compound  space group  system  theory  remark  net moment [μB/atom]  measured
TiO2  -  (110) film, about 10 Å thick, with S for the outermost O  DFT (PBE)  -  0.02  -
CoNiB (110) surface  Fmmm, No. 69  t_film = 5.3 Å  DFT (PBEsol)  doubtful  0.31  -
Pd2Ni3  C2/m  (100) surface, 7.4 Å film  DFT (PBE)  -  0.61  -
YFe2B2  I4/mmm  (100) surface, 5.4 Å film  DFT (PBE)  -  0.51  -
hcp Ni  P63/mmc  (0001) surface, 8.2 Å film  DFT (PBE)  -  0.63  -
L10 FeNi (110) surface  -  t_film = 3.5 Å  r2SCAN meta-GGA  -  1.90  -
Co3B (001) surface  Pnma, No. 62  t_film = 6.5 Å  DFT (PBEsol)  -  0.90  -
AgCu  -  (001) film, about 9 Å thick, with Ni for the outermost Ag  DFT-LDA  -  0.00  -
EuO  Fm-3m, No. 225  -  r2SCAN meta-GGA  -  3.49  saturation moment per atom = 3.4 μB (NaCl type, 0 K)
MnP  -  (001) film, around 9 Å in thickness  DFT (PBEsol)  -  0.91  -
CrO2  -  (001) film, thickness ~7 Å, S replacing the outermost O atoms  r2SCAN meta-GGA  -  0.67  -
VNbO4  Imm2  (100) surface, 4.0 Å film  DFT (PBE)  -  0.33  -
MoPtS3Se  Pm, No. 6  sheet, 2-layer  rVV10  -  0.00  -
MnSb  P63/mmc  (11-20) surface, 4.0 Å film  DFT (PBEsol)  -  1.43  -
α-Fe  -  -  DFT-LDA  -  2.16  saturation moment per atom = 2.2 μB (bcc, 0 K)
D022 VPd3 (100) surface  -  t_film = 5.7 Å  WC  -  0.43  -
TiAuCu2 (110) surface  P4/mmm, No. 123  t_film = 8.9 Å  rVV10  -  0.10  -
VPt3  Pm-3m  (111) surface, 8.9 Å film  DFT (PBEsol)  -  0.21  -
MnZnS2 (11-20) surface  P3m1, No. 156  t_film = 3.8 Å  DFT (PBEsol)  not the ground state  1.25  -
Cr3MoFeCoB4  Pm, No. 6  -  DFT (PBEsol)  -  0.23  -
1T-FeCl2  P-3m1, No. 164  sheet, thickness 1 layer  rev-vdW-DF2  -  1.33  -
PtCoNi6  P4/mmm, No. 123  -  revPBE  -  0.80  -
FeB4  Pnnm  (010) surface, 7.9 Å film  DFT (PBEsol)  -  0.06  -
Mn2CoPd (110) surface  P4/mmm, No. 123  t_film = 6.2 Å  DFT (PBEsol)  -  2.20  -